When a free-standing (112) film of 12 cation layers cut from tetragonal (P42/nmc) ZrO2 (indexed on a 3.6 × 3.6 × 5.2 Å cell, bare) is calculated with r2SCAN on r2SCAN+rVV10 geometries (remark: not checked against measurements; it may have no barrier to the lower form; only metastable), the surface energy (mean of both faces) is 1.66 J/m2, the energy relative to the bulk monoclinic (P21/c) phase is 398.3 meV per cation and the magnitude of the difference between its faces' vacuum levels is 0.00 eV.